| compound | case | functional | remark | metastable (2+/+) double donor level above the valence band [eV] | metastable (2+/+) double donor level below the conduction band [eV] |
|---|---|---|---|---|---|
| rhombohedral LaAlO3 | Si_Al-H_i associate | DFT-HSE06 | Si_Al–H_i(+2) is lower with its parts further apart | 5.12 | 0.35 |